DFT results

Calculations on an O atom (bonded to 1 Ga and 3 Zn at 1.88 to 2.14 Å) in InGaZnO4 in a low-density amorphous state at 5.24 g/cm³ (quenched, defect-free, sample ID 8) with r2SCAN (remark: such values missed their lab check; a learned potential made the glass) yield a ¹⁷O NMR quadrupolar coupling parameter C_Q of 2.07 MHz and an EFG asymmetry parameter η of 0.64.